Formula, Space group, System, Method, Remark, Result
MnPt4Co2Ni2, Immm, -, hybrid DFT (HSE06), -, N(E) within ~0.4 eV of E_F 0.368 states/eV per atom; spin polarization near the Fermi level -12.61 %; maximum atom-resolved spin moment 4.194 μB
Pt9ZnIn2, P4/mmm, "Ag_In, 1 in 4", DFT (r2SCAN), -, N(E) within ~0.4 eV of E_F 0.763 states/eV per atom
BaBi3, Pm-3m, "Sb_Bi, 1 in 24", DFT (r2SCAN), doubtful, N(E) within ~0.4 eV of E_F 0.541 states/eV per atom
Cu14ZnIn, P4/mmm, "H_i×, 32-atom cell", r2SCAN+SOC, -, N(E) within ~0.4 eV of E_F 0.274 states/eV per atom
CaIr2In2, Fmmm, -, DFT (r2SCAN), -, N(E) within ~0.4 eV of E_F 0.458 states/eV per atom
ZrRhNiIn, F-43m, -, HISS, -, N(E) within ~0.4 eV of E_F 0.559 states/eV per atom
Ni2AuAgSn4, C2/m, -, hybrid DFT (HSE06), -, N(E) within ~0.4 eV of E_F 0.321 states/eV per atom
Co5CuAl6, Cmmm, -, hybrid DFT (HSE06), -, N(E) within ~0.4 eV of E_F 0.242 states/eV per atom; spin polarization near the Fermi level -1.90 %; maximum atom-resolved spin moment 1.211 μB